Simulation summary

Q: What does DFT-LDA give for Lu substituting for La in LaCo2 in P6/mmm (1 in 8)?
A: The energy of substitution is -0.35 eV.

Task: estimate the vdW-DF3-opt2 result for a Se_S center (next to 6 Y) in SrY₂S₃ (strontium yttrium sulfide) in P-3m1, no. 164 (1 of 12 replaced) (remark: doubtful: it includes the strain energy of another functional's geometry).
Answer: energy of substitution 0.74 eV

Q: What does MACE-MPA-0 (machine-learned potential) give for a Ta_Mg center (site 1 of 2) in dimagnesium silicate in P-3m1, no. 164 (1 of 8 replaced)?
A: The energy of substitution is 4.83 eV.

Task: estimate the DFT (PBEsol) result for a Zr_Bi center in Ca₂BiAsO₆ in Cmc2₁, no. 36 (1 of 4 replaced).
Answer: energy of substitution -4.36 eV

Task: estimate the r2SCAN meta-GGA result for a Fe_Mn center (site 1 of 2) in Mn₃Rh₂Se₈ (manganese rhodium selenide) in C2/m, no. 12 (1 of 6 replaced) (remark: not the ground state).
Answer: energy of substitution 1.41 eV

Q: What does AM05 give for an As_Bi center in FeBi₂O₆ (iron bismuth oxide) in P4₂/mnm, no. 136 (1 of 8 replaced) (remark: doubtful: it includes the strain energy of another functional's geometry)?
A: The energy of substitution is -0.52 eV.

Task: estimate the DFT (PBEsol) result for an As_Al center (13-fold site) in Ti-Ir-Al compound Ti₆Ir₇Al₁₆ in Fm-3m, no. 225 (1 of 16 replaced).
Answer: energy of substitution 1.26 eV

Task: estimate the HSE06 hybrid DFT result for a Ta_Ti center in TiMoSTe₃ in P3m1, no. 156 (1 of 4 replaced) (remark: doubtful: it includes the strain energy of another functional's geometry).
Answer: energy of substitution 1.07 eV